Ba2MgAg3Zn4 in #115, neutral Ag-site vacancy (4-fold site), 30-atom cell
functional: r2SCAN
mean outward NN displacement Δr around the defect: 0.104 Å
maximum atomic displacement in the host lattice: 0.266 Å